DFT results

VTa2O6 (P-31m, no. 162) | TASK | calculated energy gap: 0.9 eV